Q: What does TM give for GaAl3AsPSb2 (Cm)?
A: The ΔHf is -0.20 eV atom⁻¹.

Task: estimate the r2SCAN result for the (11-20) surface of Y4N3 (R-3m) (8.6 Å film).
Answer: DOS within ~0.2 eV of EF 0.676 states/eV per atom

Q: What does r2SCAN+SOC give for Cd substituting for Au (Cd(Au)) in Pd₂Au₃In₃ (P31m) (1/9 substitution) (remark: doubtful)?
A: The DOS within ~0.4 eV of EF is 0.247 states/eV per atom.

Task: estimate the r2SCAN+D3(BJ) result for Br substituting for S (Br(S)) (next to 4 Zn) in MgZn₂S₃ (P31m) (1/18 substitution) (remark: doubtful: it includes the strain energy of another functional's geometry).
Answer: substitution energy E_sub 2.43 eV

Q: What does r2SCAN give for ScCu₂AlGa₂ (Cccm)?
A: The DOS within ~0.4 eV of EF is 0.276 states/eV per atom.

Task: estimate the r2SCAN result for Cd₂Hg₃Te₅ (Cm).
Answer: theoretical energy of the lowest unoccupied state relative to the highest occupied state 0.129 eV

Q: What does r2SCAN give for the (10-10) LiYCu₂P₂ surface (P-3m1) (6.8 Å thick film)?
A: The mean distance to the closest neighbouring atom is 2.343 Å, the extent of the slab's atomic coordinates along the surface normal is 5.530 Å and the min. internuclear distance is 2.192 Å.

Task: estimate the DD-RSH-CAM result for Cs substituting for Ba (Cs(Ba)) (6-fold site) in Ba₃MoO₆ (P2₁/c) (1/12 substitution).
Answer: theoretical largest eigenvalue gap in the neighborhood of the Fermi level 1.653 eV, theoretical energy of the lowest unoccupied state relative to the highest occupied state 1.381 eV, net spin magnetic moment per cell 1 μ_B and largest atomic spin magnetic moment 0.478 μ_B

Task: estimate the r2SCAN result for a neutral Fe-site vacancy (V(Fe)) in FeCoNi₂ (P-3m1) (relative to the pure elements, supercell of 36 atoms).
Answer: formation enthalpy 1.50 eV

Q: What does r2SCAN give for Fe substituting for Mn (Fe(Mn)) in MnIr₃ (I4/mmm) (1/8 substitution)?
A: The lattice constant a is 3.816 Å, the unit cell dimension c is 7.651 Å, the mean dopant–neighbour distance over the 12 closest atoms is 2.692 Å and the per-atom volume change ΔV/V0 is -0.160 %.

Q: What does LDA give for the (100) Zr₂ZnIn surface (I4/mmm) (8.7 Å thick film)?
A: The workfunction is 4.07 eV.

Q: What does PBEsol give for the (0001) MnFe₂Ni₂ surface (R-3m) (12.0 Å thick film)?
A: The theoretical E_gap is 0.00 eV.

Q: What does AM05 give for Ga substituting for Cd (site 1 of 4) in Mg3Cd4Se2Te5 (P1) (1 in 8) (remark: doubtful: it includes the strain energy of another functional's geometry)?
A: The substitution energy E_sub is 0.68 eV.

Q: What does PBEsol give for the (100) surface of Mg2ScCu (I4/mmm) (8.9 Å film)?
A: The workfunction is 3.50 eV.

Q: What does LDA give for MgSc₂InN (P4/mmm)?
A: The DOS within ~0.4 eV of EF is 0.290 states/eV per atom.

Q: What does MACE-MPA-0 (machine-learned potential) give for La4YSc3O12 (P-1)?
A: The max. Γ phonon freq. (computed cell) is 620.4 cm-1 and the enthalpy of mixing ΔH_mix from the Pnma end members LaScO₃ and LaYO₃ is 11.62 meV per atom.